Relaxed structures from a DFT study of these cases:
- MoO2Cl2 adsorbed on aminated monoclinic HfO2(001), with 3.8 bridging NH2 and 3.8 bridging OH per nm²
- the reaction MoO2Cl2 → MoO2Cl* + Cl* on aminated monoclinic HfO2(001), with 3.8 bridging NH2 and 3.8 bridging OH per nm²
- the reaction N-H* + MoO2Cl2 → N-MoO2Cl* + HCl on aminated monoclinic HfO2(001), with 3.8 bridging NH2 and 3.8 bridging OH per nm²
- the reaction O-H* + MoO2Cl2 → O-MoO2Cl* + HCl on aminated monoclinic HfO2(001), with 3.8 bridging NH2 and 3.8 bridging OH per nm²
- the reaction MoO2Cl2 → MoO2Cl(H)* + Cl* (addition of the surface's O-H to its oxo ligand, with what it took from the surface in brackets, in which further bonds part too) on aminated monoclinic HfO2(001), with 3.8 bridging NH2 and 3.8 bridging OH per nm²

They can include metastable forms and reference structures, such as a clean host or a free molecule. Learned potentials proposed many of the starting structures, and made any amorphous part.

A slab (Cl2H24Hf32MoN8O66), relaxed in r2SCAN+rVV10 with the first 40 atoms held:
133
Lattice="10.179 0 0 0 10.3684 0 0 0 30" pbc="T T F"
H 4.284 1.05 6.001
H 9.374 1.047 6
H 4.287 6.232 6
H 9.374 6.232 6.001
H 3.098 2.048 6.49
H 8.188 2.046 6.488
H 3.101 7.232 6.486
H 8.187 7.23 6.488
N 3.767 1.36 6.815
N 8.857 1.359 6.814
N 3.769 6.544 6.813
N 8.856 6.543 6.814
O 4.429 3.962 7.258
O 9.518 3.962 7.258
O 4.428 9.146 7.258
O 9.518 9.146 7.258
H 0.518 0.019 7.366
H 5.608 0.019 7.366
H 0.519 5.203 7.366
H 5.607 5.203 7.37
O 1.145 0.739 7.639
O 6.234 0.739 7.64
O 1.146 5.924 7.638
O 6.234 5.924 7.642
Hf 2.993 4.974 8.156
Hf 8.082 4.974 8.157
Hf 2.992 10.158 8.157
Hf 8.082 10.158 8.157
Hf 5.071 2.412 8.382
Hf 10.161 2.412 8.382
Hf 5.071 7.597 8.382
Hf 10.16 7.596 8.382
O 1.775 3.385 8.637
O 6.864 3.384 8.637
O 1.775 8.568 8.637
O 6.864 8.569 8.637
O 3.574 1.24 9.471
O 8.664 1.239 9.47
O 3.574 6.424 9.47
O 8.663 6.423 9.471
O 4.039 3.896 9.769
O 9.128 3.895 9.77
O 4.039 9.084 9.776
O 9.13 9.081 9.775
O 0.784 1.69 10.327
O 5.867 1.694 10.334
O 0.781 6.876 10.325
O 5.87 6.88 10.33
Hf 2.467 2.773 10.656
Hf 7.554 2.775 10.653
Hf 2.462 7.964 10.656
Hf 7.552 7.965 10.658
Hf 4.701 0.22 11.118
Hf 9.795 0.22 11.11
Hf 4.699 5.405 11.103
Hf 9.782 5.408 11.103
O 1.317 4.297 11.357
O 6.412 4.302 11.359
O 1.33 9.492 11.37
O 6.417 9.496 11.364
O 8.22 1.332 12.049
O 3.128 6.517 12.036
O 8.214 6.519 12.044
O 3.122 1.332 12.076
O 3.622 3.833 12.319
O 8.709 3.838 12.321
O 3.628 9.027 12.333
O 8.72 9.028 12.333
O 0.349 0.87 13.013
O 5.424 0.857 13.03
O 5.422 6.041 13.009
O 0.339 6.052 12.997
Hf 2.06 4.96 13.239
Hf 7.141 4.944 13.261
Hf 2.064 10.135 13.286
Hf 7.157 10.133 13.281
Hf 4.275 2.39 13.732
Hf 9.356 2.386 13.709
Hf 4.307 7.594 13.71
Hf 9.38 7.584 13.717
O 0.873 3.486 14.032
O 5.961 3.465 14.024
O 0.93 8.615 13.994
O 6.023 8.614 13.993
O 7.794 1.279 14.618
O 2.725 6.463 14.586
O 7.799 6.455 14.601
O 2.672 1.272 14.702
O 3.164 3.947 14.869
O 8.262 3.931 14.887
O 3.23 9.147 14.914
O 8.301 9.137 14.919
O 4.915 1.835 15.739
O 10.051 1.809 15.708
O 4.967 7.001 15.739
O 10.061 6.968 15.716
Hf 1.625 2.807 15.927
Hf 1.691 7.902 15.94
Hf 6.745 2.758 15.986
Hf 6.791 7.927 15.968
Hf 3.755 5.394 16.195
Hf 8.829 5.383 16.218
Hf 3.782 0.205 16.294
Hf 8.83 0.232 16.29
O 0.506 9.547 16.597
O 5.619 9.629 16.568
O 0.52 4.452 16.684
O 5.599 4.455 16.695
H 6.223 10.351 16.916
H 1.149 5.172 16.98
H 6.226 5.167 16.994
H 1.084 10.244 16.967
O 7.308 1.201 17.105
O 2.304 6.363 17.109
O 7.406 6.397 17.128
O 2.171 1.191 17.246
N 2.969 3.778 17.499
N 8.053 3.805 17.533
N 2.97 8.931 17.523
N 8.023 9 17.568
H 3.722 8.274 17.713
H 3.749 3.197 17.794
H 8.73 3.127 17.869
H 8.688 8.323 17.923
H 2.535 4.131 18.345
H 7.539 4.109 18.353
H 2.484 9.002 18.412
H 7.497 9.327 18.372
Cl 4.533 1.133 18.867
Cl 9.937 1.281 18.876
Mo 2.136 1.253 19.26
O 2.099 10.239 20.224
O 2.176 2.607 20.26

A slab (Cl2H24Hf32MoN8O66), relaxed in r2SCAN+rVV10 with the first 40 atoms held:
133
Lattice="10.179 0 0 0 10.3684 0 0 0 30" pbc="T T F"
H 4.284 1.05 6.001
H 9.374 1.047 6
H 4.287 6.232 6
H 9.374 6.232 6.001
H 3.098 2.048 6.49
H 8.188 2.046 6.488
H 3.101 7.232 6.486
H 8.187 7.23 6.488
N 3.767 1.36 6.815
N 8.857 1.359 6.814
N 3.769 6.544 6.813
N 8.856 6.543 6.814
O 4.429 3.962 7.258
O 9.518 3.962 7.258
O 4.428 9.146 7.258
O 9.518 9.146 7.258
H 0.518 0.019 7.366
H 5.608 0.019 7.366
H 0.519 5.203 7.366
H 5.607 5.203 7.37
O 1.145 0.739 7.639
O 6.234 0.739 7.64
O 1.146 5.924 7.638
O 6.234 5.924 7.642
Hf 2.993 4.974 8.156
Hf 8.082 4.974 8.157
Hf 2.992 10.158 8.157
Hf 8.082 10.158 8.157
Hf 5.071 2.412 8.382
Hf 10.161 2.412 8.382
Hf 5.071 7.597 8.382
Hf 10.16 7.596 8.382
O 1.775 3.385 8.637
O 6.864 3.384 8.637
O 1.775 8.568 8.637
O 6.864 8.569 8.637
O 3.574 1.24 9.471
O 8.664 1.239 9.47
O 3.574 6.424 9.47
O 8.663 6.423 9.471
O 4.037 3.899 9.777
O 9.131 3.896 9.772
O 4.037 9.08 9.773
O 9.128 9.081 9.771
O 0.781 1.693 10.327
O 5.872 1.691 10.327
O 0.784 6.874 10.329
O 5.868 6.877 10.329
Hf 2.461 2.781 10.658
Hf 7.554 2.777 10.655
Hf 2.466 7.959 10.66
Hf 7.553 7.958 10.651
Hf 4.698 0.222 11.107
Hf 9.784 0.224 11.104
Hf 4.696 5.408 11.113
Hf 9.798 5.401 11.112
O 1.329 4.304 11.379
O 6.412 4.308 11.357
O 1.32 9.484 11.361
O 6.408 9.482 11.363
O 3.125 1.335 12.043
O 8.219 1.334 12.042
O 8.222 6.516 12.044
O 3.12 6.518 12.073
O 3.626 3.847 12.337
O 8.72 3.84 12.325
O 3.623 9.021 12.331
O 8.708 9.022 12.321
O 0.342 0.865 13.006
O 5.424 0.865 13.006
O 0.344 6.047 13.02
O 5.428 6.051 13.015
Hf 2.061 10.14 13.25
Hf 7.145 4.941 13.264
Hf 2.073 4.96 13.299
Hf 7.139 10.129 13.262
Hf 4.293 2.41 13.714
Hf 9.39 2.403 13.716
Hf 4.286 7.574 13.742
Hf 9.35 7.57 13.699
O 6.006 3.433 13.994
O 0.926 3.452 14.022
O 0.881 8.646 14.015
O 5.962 8.669 14.043
O 2.719 1.276 14.602
O 7.808 1.27 14.597
O 7.785 6.456 14.601
O 2.692 6.461 14.696
O 8.285 3.935 14.886
O 3.234 3.957 14.932
O 3.16 9.128 14.895
O 8.271 9.112 14.891
O 4.971 1.792 15.731
O 10.051 1.824 15.737
O 4.956 7.01 15.721
O 10.043 6.992 15.716
Hf 1.599 8 15.931
Hf 1.692 2.747 15.972
Hf 6.792 2.728 15.96
Hf 6.77 7.942 16.008
Hf 3.76 0.209 16.199
Hf 8.836 0.208 16.214
Hf 8.822 5.39 16.224
Hf 3.814 5.401 16.32
O 5.647 4.429 16.576
O 0.552 9.696 16.602
O 0.493 4.403 16.651
O 5.589 9.623 16.736
H 1.173 0.041 16.932
H 1.091 5.095 17.004
H 6.232 5.127 16.975
H 6.22 10.336 17.027
O 2.328 1.188 17.124
O 7.397 1.207 17.125
O 7.398 6.402 17.119
O 2.179 6.387 17.184
N 2.946 3.778 17.541
N 8.05 3.811 17.544
N 8.091 9.004 17.542
N 2.938 8.928 17.591
H 3.657 3.107 17.816
H 8.724 3.136 17.887
H 8.784 8.338 17.875
H 3.808 8.492 17.895
H 2.47 4.015 18.407
H 7.526 4.124 18.354
H 7.588 9.31 18.368
H 2.598 9.506 18.355
O 0.471 7.616 18.738
Cl 4.534 6.329 18.766
Mo 1.993 6.926 19.083
O 1.655 5.449 19.818
Cl 2.741 8.274 20.781

A slab (Cl2H24Hf32MoN8O66), relaxed in r2SCAN+rVV10 with the first 40 atoms held:
133
Lattice="10.179 0 0 0 10.3684 0 0 0 30" pbc="T T F"
H 4.284 1.05 6.001
H 9.374 1.047 6
H 4.287 6.232 6
H 9.374 6.232 6.001
H 3.098 2.048 6.49
H 8.188 2.046 6.488
H 3.101 7.232 6.486
H 8.187 7.23 6.488
N 3.767 1.36 6.815
N 8.857 1.359 6.814
N 3.769 6.544 6.813
N 8.856 6.543 6.814
O 4.429 3.962 7.258
O 9.518 3.962 7.258
O 4.428 9.146 7.258
O 9.518 9.146 7.258
H 0.518 0.019 7.366
H 5.608 0.019 7.366
H 0.519 5.203 7.366
H 5.607 5.203 7.37
O 1.145 0.739 7.639
O 6.234 0.739 7.64
O 1.146 5.924 7.638
O 6.234 5.924 7.642
Hf 2.993 4.974 8.156
Hf 8.082 4.974 8.157
Hf 2.992 10.158 8.157
Hf 8.082 10.158 8.157
Hf 5.071 2.412 8.382
Hf 10.161 2.412 8.382
Hf 5.071 7.597 8.382
Hf 10.16 7.596 8.382
O 1.775 3.385 8.637
O 6.864 3.384 8.637
O 1.775 8.568 8.637
O 6.864 8.569 8.637
O 3.574 1.24 9.471
O 8.664 1.239 9.47
O 3.574 6.424 9.47
O 8.663 6.423 9.471
O 4.042 3.897 9.773
O 9.127 3.898 9.776
O 4.039 9.081 9.77
O 9.127 9.079 9.773
O 0.782 1.693 10.327
O 5.872 1.69 10.326
O 0.779 6.876 10.329
O 5.875 6.873 10.328
Hf 2.464 2.778 10.656
Hf 7.551 2.78 10.658
Hf 2.464 7.958 10.651
Hf 7.556 7.958 10.659
Hf 4.694 0.224 11.105
Hf 9.787 0.222 11.106
Hf 4.708 5.401 11.112
Hf 9.787 5.408 11.114
O 1.322 4.308 11.36
O 6.417 4.301 11.38
O 1.32 9.484 11.36
O 6.405 9.479 11.365
O 3.129 1.334 12.042
O 8.214 1.335 12.041
O 3.132 6.515 12.045
O 8.209 6.518 12.074
O 3.628 3.841 12.328
O 8.716 3.846 12.333
O 3.62 9.021 12.321
O 8.711 9.022 12.328
O 0.336 0.866 13.006
O 5.431 0.867 13.006
O 0.337 6.05 13.017
O 5.436 6.049 13.018
Hf 2.057 4.944 13.268
Hf 7.161 4.958 13.296
Hf 2.051 10.13 13.26
Hf 7.146 10.134 13.252
Hf 4.296 2.401 13.717
Hf 9.385 2.414 13.711
Hf 4.266 7.57 13.703
Hf 9.371 7.577 13.739
O 0.918 3.438 14.001
O 6.008 3.455 14.024
O 5.969 8.647 14.032
O 0.875 8.664 14.032
O 2.717 1.27 14.598
O 7.809 1.278 14.594
O 2.698 6.457 14.606
O 7.776 6.462 14.699
O 3.198 3.938 14.898
O 8.321 3.958 14.919
O 3.183 9.114 14.888
O 8.247 9.125 14.889
O 4.964 1.811 15.731
O 10.059 1.801 15.735
O 4.949 6.986 15.718
O 10.044 7.013 15.718
Hf 1.701 2.735 15.968
Hf 6.778 2.742 15.961
Hf 1.682 7.938 15.991
Hf 6.692 7.98 15.957
Hf 3.751 0.204 16.214
Hf 8.846 0.213 16.186
Hf 3.735 5.388 16.243
Hf 8.895 5.407 16.311
O 0.552 4.431 16.6
O 5.643 9.674 16.632
O 5.58 4.384 16.674
O 0.506 9.626 16.715
H 6.269 0.025 16.95
H 1.135 5.137 16.989
H 6.167 5.084 17.042
H 1.136 10.339 17.007
O 2.314 1.208 17.124
O 7.405 1.172 17.114
O 2.292 6.4 17.123
O 7.234 6.345 17.2
N 8.069 3.738 17.512
N 2.985 9.001 17.532
N 2.957 3.81 17.558
N 8.097 8.91 17.554
H 8.806 3.069 17.714
H 9.018 8.545 17.792
H 3.63 3.134 17.901
H 3.666 8.321 17.857
H 7.608 3.883 18.405
H 2.429 4.122 18.366
O 9.371 6.245 18.368
H 2.488 9.308 18.361
H 7.727 9.395 18.366
Mo 7.826 6.673 19.099
Cl 5.55 7.519 19.136
O 7.431 5.313 19.993
Cl 8.49 8.185 20.676

A slab (Cl2H24Hf32MoN8O66), relaxed in r2SCAN+rVV10 with the first 40 atoms held:
133
Lattice="10.179 0 0 0 10.3684 0 0 0 30" pbc="T T F"
H 4.284 1.05 6.001
H 9.374 1.047 6
H 4.287 6.232 6
H 9.374 6.232 6.001
H 3.098 2.048 6.49
H 8.188 2.046 6.488
H 3.101 7.232 6.486
H 8.187 7.23 6.488
N 3.767 1.36 6.815
N 8.857 1.359 6.814
N 3.769 6.544 6.813
N 8.856 6.543 6.814
O 4.429 3.962 7.258
O 9.518 3.962 7.258
O 4.428 9.146 7.258
O 9.518 9.146 7.258
H 0.518 0.019 7.366
H 5.608 0.019 7.366
H 0.519 5.203 7.366
H 5.607 5.203 7.37
O 1.145 0.739 7.639
O 6.234 0.739 7.64
O 1.146 5.924 7.638
O 6.234 5.924 7.642
Hf 2.993 4.974 8.156
Hf 8.082 4.974 8.157
Hf 2.992 10.158 8.157
Hf 8.082 10.158 8.157
Hf 5.071 2.412 8.382
Hf 10.161 2.412 8.382
Hf 5.071 7.597 8.382
Hf 10.16 7.596 8.382
O 1.775 3.385 8.637
O 6.864 3.384 8.637
O 1.775 8.568 8.637
O 6.864 8.569 8.637
O 3.574 1.24 9.471
O 8.664 1.239 9.47
O 3.574 6.424 9.47
O 8.663 6.423 9.471
O 4.042 3.896 9.763
O 9.126 3.895 9.769
O 4.041 9.084 9.776
O 9.129 9.082 9.778
O 0.78 1.696 10.332
O 5.869 1.69 10.335
O 0.777 6.883 10.328
O 5.872 6.878 10.327
Hf 2.471 2.771 10.652
Hf 7.554 2.774 10.653
Hf 2.46 7.965 10.655
Hf 7.551 7.966 10.661
Hf 4.705 0.217 11.121
Hf 9.798 0.219 11.113
Hf 4.701 5.404 11.097
Hf 9.778 5.409 11.102
O 1.323 4.307 11.338
O 6.409 4.299 11.361
O 1.338 9.505 11.359
O 6.415 9.488 11.376
O 3.129 6.515 12.028
O 8.21 6.521 12.048
O 3.123 1.327 12.076
O 8.217 1.331 12.057
O 3.625 3.823 12.302
O 8.702 3.836 12.319
O 3.631 9.024 12.335
O 8.72 9.029 12.341
O 0.344 0.86 13.024
O 5.428 0.855 13.034
O 0.331 6.043 12.994
O 5.421 6.044 13.007
Hf 2.067 4.97 13.212
Hf 7.137 4.942 13.266
Hf 2.066 10.13 13.288
Hf 7.163 10.132 13.297
Hf 4.274 2.383 13.727
Hf 9.338 2.378 13.707
Hf 4.316 7.601 13.714
Hf 9.374 7.581 13.718
O 0.953 8.575 13.948
O 0.863 3.489 13.995
O 5.953 3.462 14.032
O 6.023 8.624 14.017
O 7.782 1.278 14.638
O 2.742 6.46 14.572
O 7.79 6.453 14.607
O 2.678 1.273 14.7
O 3.166 3.957 14.826
O 8.255 3.929 14.886
O 8.3 9.14 14.941
O 3.238 9.156 14.924
O 10.03 1.829 15.701
O 10.062 6.946 15.701
O 4.974 7.001 15.746
O 4.901 1.833 15.768
Hf 1.611 2.838 15.86
Hf 1.699 7.858 15.903
Hf 6.741 2.747 15.996
Hf 6.793 7.932 15.984
Hf 3.777 5.371 16.181
Hf 8.828 5.373 16.218
Hf 3.773 0.206 16.334
Hf 8.828 0.246 16.342
O 0.495 9.51 16.48
O 5.595 9.625 16.621
O 0.521 4.45 16.676
O 5.625 4.457 16.7
H 1.088 10.245 16.723
H 1.163 5.168 16.967
H 6.248 5.173 17
H 6.204 10.351 16.963
O 7.277 1.194 17.134
O 2.309 6.317 17.088
O 7.417 6.394 17.139
O 2.053 1.193 17.164
N 2.994 3.742 17.43
N 8.079 3.779 17.541
N 2.906 8.887 17.489
N 8.025 8.994 17.595
H 3.71 3.087 17.733
H 3.695 8.27 17.67
H 8.746 3.086 17.867
H 8.684 8.306 17.941
H 2.524 4.044 18.275
O 9.994 0.937 18.394
H 7.561 4.07 18.364
H 2.44 8.925 18.39
H 7.502 9.316 18.403
Cl 4.082 0.955 19.003
Mo 1.439 1.119 18.99
O 1.429 2.606 19.754
Cl 1.48 9.847 20.567

A slab (Cl2H24Hf32MoN8O66), relaxed in r2SCAN+rVV10 with the first 40 atoms held:
133
Lattice="10.179 0 0 0 10.3684 0 0 0 30" pbc="T T F"
H 4.284 1.05 6.001
H 9.374 1.047 6
H 4.287 6.232 6
H 9.374 6.232 6.001
H 3.098 2.048 6.49
H 8.188 2.046 6.488
H 3.101 7.232 6.486
H 8.187 7.23 6.488
N 3.767 1.36 6.815
N 8.857 1.359 6.814
N 3.769 6.544 6.813
N 8.856 6.543 6.814
O 4.429 3.962 7.258
O 9.518 3.962 7.258
O 4.428 9.146 7.258
O 9.518 9.146 7.258
H 0.518 0.019 7.366
H 5.608 0.019 7.366
H 0.519 5.203 7.366
H 5.607 5.203 7.37
O 1.145 0.739 7.639
O 6.234 0.739 7.64
O 1.146 5.924 7.638
O 6.234 5.924 7.642
Hf 2.993 4.974 8.156
Hf 8.082 4.974 8.157
Hf 2.992 10.158 8.157
Hf 8.082 10.158 8.157
Hf 5.071 2.412 8.382
Hf 10.161 2.412 8.382
Hf 5.071 7.597 8.382
Hf 10.16 7.596 8.382
O 1.775 3.385 8.637
O 6.864 3.384 8.637
O 1.775 8.568 8.637
O 6.864 8.569 8.637
O 3.574 1.24 9.471
O 8.664 1.239 9.47
O 3.574 6.424 9.47
O 8.663 6.423 9.471
O 4.039 3.898 9.771
O 9.127 3.894 9.776
O 4.041 9.08 9.773
O 9.127 9.082 9.776
O 0.782 1.69 10.324
O 5.874 1.691 10.33
O 0.784 6.872 10.325
O 5.869 6.878 10.329
Hf 2.463 2.775 10.65
Hf 7.555 2.775 10.662
Hf 2.464 7.96 10.655
Hf 7.55 7.965 10.658
Hf 4.709 0.216 11.112
Hf 9.786 0.227 11.111
Hf 4.694 5.408 11.105
Hf 9.786 5.408 11.109
O 1.313 4.292 11.37
O 6.412 4.304 11.361
O 1.321 9.489 11.36
O 6.418 9.486 11.38
O 3.133 1.332 12.042
O 3.132 6.519 12.042
O 8.213 6.522 12.044
O 8.212 1.334 12.068
O 3.616 3.84 12.321
O 8.713 3.84 12.342
O 3.63 9.023 12.327
O 8.717 9.036 12.335
O 0.346 0.878 13.007
O 5.429 0.855 13.021
O 5.432 6.046 13.011
O 0.34 6.06 13.002
Hf 2.05 4.947 13.265
Hf 7.146 4.949 13.256
Hf 2.055 10.126 13.264
Hf 7.163 10.145 13.3
Hf 4.259 2.384 13.695
Hf 9.379 2.388 13.747
Hf 4.303 7.588 13.718
Hf 9.381 7.603 13.707
O 5.977 3.445 14.002
O 0.913 8.626 14.003
O 6.017 8.633 14.029
O 0.864 3.505 14.065
O 2.692 1.271 14.602
O 2.725 6.455 14.598
O 7.815 6.459 14.602
O 7.787 1.279 14.679
O 3.184 3.927 14.894
O 8.244 3.937 14.921
O 3.197 9.116 14.889
O 8.32 9.144 14.933
O 4.945 1.808 15.7
O 10.055 1.818 15.721
O 4.968 7.008 15.75
O 10.066 6.962 15.717
Hf 6.683 2.787 15.934
Hf 1.686 2.751 16.015
Hf 1.704 7.92 15.965
Hf 6.788 7.934 15.976
Hf 3.742 0.2 16.225
Hf 3.75 5.393 16.216
Hf 8.867 5.405 16.18
Hf 8.88 0.235 16.339
O 5.652 4.503 16.593
O 0.547 9.599 16.597
O 5.603 9.601 16.652
O 0.479 4.428 16.778
H 6.273 5.212 16.926
H 1.127 10.288 17.008
H 6.191 10.295 17.029
O 2.329 1.219 17.123
H 1.118 5.138 17.059
O 7.445 6.348 17.13
O 2.3 6.388 17.119
O 7.278 1.232 17.175
N 3.003 3.825 17.545
N 8.043 8.948 17.534
N 2.971 8.99 17.544
N 8.025 3.672 17.714
H 8.766 8.293 17.817
H 3.703 3.165 17.875
H 8.984 3.379 17.908
H 3.646 8.314 17.883
H 2.508 4.132 18.375
H 7.802 4.435 18.352
H 7.567 9.2 18.396
H 2.454 9.304 18.359
O 5.61 2.623 18.733
Cl 9.629 1.15 18.783
Mo 7.17 2.055 19.122
Cl 6.64 0.062 20.16
O 7.721 3.04 20.374

A slab (Cl2H24Hf32MoN8O66), relaxed in r2SCAN+rVV10 with the first 40 atoms held:
133
Lattice="10.179 0 0 0 10.3684 0 0 0 30" pbc="T T F"
H 4.284 1.05 6.001
H 9.374 1.047 6
H 4.287 6.232 6
H 9.374 6.232 6.001
H 3.098 2.048 6.49
H 8.188 2.046 6.488
H 3.101 7.232 6.486
H 8.187 7.23 6.488
N 3.767 1.36 6.815
N 8.857 1.359 6.814
N 3.769 6.544 6.813
N 8.856 6.543 6.814
O 4.429 3.962 7.258
O 9.518 3.962 7.258
O 4.428 9.146 7.258
O 9.518 9.146 7.258
H 0.518 0.019 7.366
H 5.608 0.019 7.366
H 0.519 5.203 7.366
H 5.607 5.203 7.37
O 1.145 0.739 7.639
O 6.234 0.739 7.64
O 1.146 5.924 7.638
O 6.234 5.924 7.642
Hf 2.993 4.974 8.156
Hf 8.082 4.974 8.157
Hf 2.992 10.158 8.157
Hf 8.082 10.158 8.157
Hf 5.071 2.412 8.382
Hf 10.161 2.412 8.382
Hf 5.071 7.597 8.382
Hf 10.16 7.596 8.382
O 1.775 3.385 8.637
O 6.864 3.384 8.637
O 1.775 8.568 8.637
O 6.864 8.569 8.637
O 3.574 1.24 9.471
O 8.664 1.239 9.47
O 3.574 6.424 9.47
O 8.663 6.423 9.471
O 4.039 3.898 9.771
O 9.126 3.895 9.777
O 4.04 9.08 9.774
O 9.127 9.082 9.776
O 0.783 1.689 10.324
O 5.875 1.688 10.329
O 0.784 6.872 10.324
O 5.87 6.875 10.328
Hf 2.464 2.775 10.651
Hf 7.555 2.774 10.66
Hf 2.463 7.961 10.656
Hf 7.55 7.964 10.657
Hf 4.708 0.216 11.112
Hf 9.787 0.226 11.111
Hf 4.694 5.408 11.105
Hf 9.785 5.408 11.11
O 1.314 4.294 11.369
O 6.409 4.299 11.365
O 1.321 9.488 11.363
O 6.416 9.483 11.381
O 3.133 1.332 12.044
O 3.132 6.52 12.042
O 8.214 6.523 12.044
O 8.213 1.335 12.066
O 3.618 3.84 12.322
O 8.711 3.842 12.342
O 3.629 9.024 12.331
O 8.718 9.037 12.333
O 0.346 0.88 13.008
O 5.432 0.858 13.02
O 5.432 6.049 13.011
O 0.341 6.062 13.002
Hf 2.051 4.949 13.264
Hf 7.142 4.944 13.259
Hf 2.056 10.129 13.268
Hf 7.162 10.142 13.298
Hf 4.264 2.385 13.7
Hf 9.376 2.391 13.742
Hf 4.299 7.587 13.719
Hf 9.382 7.606 13.706
O 5.976 3.446 14.015
O 0.912 8.633 14.013
O 6.01 8.637 14.033
O 0.867 3.503 14.058
O 2.693 1.273 14.606
O 2.724 6.455 14.6
O 7.815 6.459 14.598
O 7.789 1.279 14.672
O 3.186 3.929 14.892
O 8.243 3.936 14.921
O 3.197 9.119 14.899
O 8.314 9.135 14.924
O 4.942 1.807 15.707
O 10.053 1.822 15.72
O 4.971 6.996 15.747
O 10.065 6.968 15.719
Hf 1.687 2.747 16.002
Hf 6.69 2.774 15.956
Hf 1.703 7.924 15.972
Hf 6.783 7.933 15.972
Hf 3.741 0.202 16.24
Hf 3.754 5.388 16.218
Hf 8.861 5.414 16.171
Hf 8.877 0.236 16.328
O 5.655 4.485 16.622
O 0.541 9.594 16.63
O 5.595 9.59 16.669
O 0.485 4.432 16.765
H 1.125 5.142 17.046
H 6.276 5.196 16.951
H 1.118 10.293 17.029
H 6.185 10.297 17.032
O 2.311 1.217 17.128
O 7.44 6.342 17.127
O 2.303 6.384 17.119
O 7.245 1.194 17.159
N 2.993 3.819 17.538
N 8.052 8.934 17.526
N 2.971 8.987 17.555
N 8.103 3.639 17.698
H 9.117 3.574 17.817
H 8.78 8.276 17.786
H 3.677 3.14 17.86
H 3.65 8.313 17.889
O 9.402 1.102 18.347
H 2.505 4.126 18.372
H 7.761 4.311 18.381
H 7.57 9.141 18.395
H 2.452 9.294 18.371
Mo 7.96 1.787 19.103
Cl 5.641 2.513 19.182
O 8.573 2.865 20.234
Cl 7.328 -0.001 20.411

A slab (ClH23Hf32MoN8O66), relaxed in r2SCAN+rVV10 with the first 40 atoms held:
131
Lattice="10.179 0 0 0 10.3684 0 0 0 30" pbc="T T F"
H 9.373 1.047 6
H 4.284 1.05 6.001
H 4.287 6.232 6
H 9.374 6.232 6.001
H 3.098 2.048 6.49
H 8.188 2.046 6.488
H 3.101 7.231 6.486
H 8.187 7.23 6.488
N 3.767 1.36 6.815
N 8.857 1.359 6.814
N 3.769 6.543 6.813
N 8.856 6.543 6.814
O 4.429 3.962 7.258
O 9.518 3.962 7.258
O 4.428 9.146 7.258
O 9.518 9.146 7.258
H 0.518 0.019 7.366
H 5.608 0.019 7.365
H 0.519 5.203 7.365
H 5.607 5.203 7.37
O 1.145 0.739 7.639
O 6.234 0.739 7.64
O 1.146 5.925 7.638
O 6.234 5.923 7.642
Hf 2.993 4.974 8.156
Hf 8.082 4.974 8.157
Hf 2.992 10.159 8.157
Hf 8.082 10.158 8.157
Hf 5.071 2.413 8.383
Hf 10.161 2.412 8.382
Hf 5.071 7.597 8.383
Hf 10.16 7.596 8.383
O 1.775 3.385 8.637
O 6.864 3.384 8.637
O 1.775 8.568 8.637
O 6.864 8.569 8.637
O 3.574 1.24 9.471
O 8.664 1.239 9.47
O 3.574 6.424 9.47
O 8.663 6.423 9.471
O 4.04 3.897 9.774
O 9.127 3.897 9.787
O 4.039 9.077 9.771
O 9.126 9.081 9.775
O 0.781 1.693 10.324
O 5.876 1.687 10.32
O 0.78 6.875 10.332
O 5.876 6.871 10.318
Hf 2.455 2.787 10.654
Hf 7.552 2.776 10.662
Hf 2.466 7.959 10.657
Hf 7.555 7.957 10.654
Hf 4.7 0.22 11.102
Hf 9.783 0.229 11.106
Hf 4.704 5.409 11.104
Hf 9.795 5.407 11.124
O 1.323 4.308 11.377
O 6.421 4.306 11.369
O 1.318 9.485 11.36
O 6.405 9.473 11.369
O 3.123 1.337 12.04
O 8.222 1.342 12.044
O 3.138 6.517 12.043
O 8.217 6.522 12.063
O 3.618 3.85 12.33
O 3.626 9.026 12.327
O 8.711 9.029 12.336
O 8.718 3.852 12.374
O 0.341 0.871 13.004
O 5.434 0.88 12.986
O 0.344 6.055 13.03
O 5.455 6.069 12.99
Hf 2.079 4.97 13.299
Hf 7.147 4.955 13.279
Hf 2.045 10.115 13.261
Hf 7.145 10.133 13.269
Hf 4.235 2.377 13.679
Hf 9.403 2.398 13.742
Hf 4.303 7.576 13.721
Hf 9.364 7.591 13.723
O 0.924 3.471 14.033
O 5.955 3.462 13.984
O 0.89 8.631 14.016
O 5.984 8.679 14.069
O 2.683 1.262 14.598
O 7.806 1.252 14.601
O 2.758 6.463 14.611
O 7.794 6.453 14.648
O 3.247 3.943 14.948
O 3.181 9.105 14.889
O 8.282 9.122 14.933
O 8.255 3.911 14.989
O 4.946 1.722 15.654
O 10.093 1.812 15.725
O 5.024 6.979 15.705
O 10.039 6.988 15.738
Hf 6.614 2.763 15.888
Hf 1.716 2.779 15.999
Hf 1.687 7.901 15.964
Hf 6.783 7.959 16.008
Hf 3.705 0.179 16.22
Hf 8.827 0.284 16.238
Hf 8.889 5.395 16.224
Hf 3.886 5.373 16.35
O 0.562 4.469 16.637
O 0.486 9.627 16.648
O 5.595 9.638 16.715
O 5.777 4.338 16.791
H 1.215 5.205 16.893
H 1.107 10.326 16.971
O 2.322 1.223 17.135
O 2.268 6.333 17.061
H 6.166 10.313 17.124
O 7.533 1.505 17.163
O 7.491 6.433 17.229
N 2.926 8.969 17.534
N 2.998 3.797 17.607
N 8.023 9.094 17.586
H 3.61 8.304 17.88
H 8.733 8.442 17.903
H 3.634 3.11 17.997
H 8.296 3.088 17.95
N 8.398 4.107 18.025
H 2.401 9.279 18.344
H 2.484 4.174 18.396
H 7.505 9.351 18.42
H 9.155 4.251 18.69
Cl 4.736 6.47 18.746
Mo 6.676 5.053 18.768
O 5.982 3.689 19.488
O 7.488 5.853 20.013
